[vdW-DF-cx] intermetallic BaMgAg2Al (space group I-4m2), -1% uniaxial deformation along [110]: density of states within about 0.2 eV of the Fermi energy = 0.547 states/eV per atom
[r2SCAN] GeC (space group P-4m2): density of states within about 0.2 eV of the Fermi energy = 0.221 states/eV per atom
[MS-B86bl] GeWSSe3 (space group Pm): density of states within about 0.2 eV of the Fermi energy = 0.221 states/eV per atom
[PBEsol] intermetallic Rh5Al3 (space group Cmmm), cell parameters taken from Pd5Al3: density of states within about 0.2 eV of the Fermi energy = 0.851 states/eV per atom
[r2SCAN] Rh8Ag (space group I4/mmm): density of states within about 0.2 eV of the Fermi energy = 1.363 states/eV per atom
[r2SCAN] TiMnAu6 (space group C2/m): density of states within about 0.2 eV of the Fermi energy = 0.449 states/eV per atom, degree of spin polarisation around E_F = 0.11 %, G_Hill = 38.14 GPa, Hill Young's modulus E_H = 105.5 GPa, largest on-site spin moment = 4.439 Bohr magnetons, Poisson's ratio (Hill) = 0.384
[SCAN+rVV10] intermetallic NbFeIrNi (space group Pmmm), (001) in-plane biaxial strain of -4.5%, no out-of-plane cell relaxation: density of states within about 0.2 eV of the Fermi energy = 0.447 states/eV per atom, ⟨v_F⟩ = 4.655 10⁵ m/s, degree of spin polarisation around E_F = -43.73 %, largest on-site spin moment = 1.858 Bohr magnetons
[r2SCAN] ordered W0.625Mo0.375 (space group P4/mmm) (remark: doubtful): density of states within about 0.2 eV of the Fermi energy = 0.408 states/eV per atom